LDA run on M'-yttrium tantalate (P2/c, monoclinic), iridium substitutional on yttrium (Ir(Y)), on 1 of 4 sublattice sites (remark: doubtful: it includes the strain energy of another functional's geometry) finished: energy of substitution = 9.83 eV
PBEsol run on SrBiO3 (R3, rhombohedral), neutral strontium vacancy (V(Sr)) (site 2 of 2), 30 atoms/cell (remark: doubtful: the cell isn't fully relaxed) finished: total magnetization of the cell = 0.536 μB, maximum local spin moment = 0.070 μB
PBEsol run on CuMnFe4O8 (F-43m, cubic) finished: N(E) within ~0.4 eV of EF = 0.794 states/eV per atom, degree of spin polarisation around EF = -73.10 %, maximum local spin moment = 3.573 μB
HSE06 run on rock-salt cadmium(II) sulfide (Fm-3m, cubic) finished: Voigt–Reuss–Hill shear modulus = 37.70 GPa, Young's modulus (Voigt–Reuss–Hill average) = 97.89 GPa, C11 = 132.5 GPa, C12 = 55.06 GPa, C44 = 37.05 GPa, ν (Hill average) = 0.298 [experiment: CdS (hexagonal, P63mc): shear modulus 15 GPa (polycrystal, 293 K), Young's modulus 42 GPa (293 K, polycrystal average from single-crystal data), Poisson's ratio 0.38 (polycrystal, 293 K)]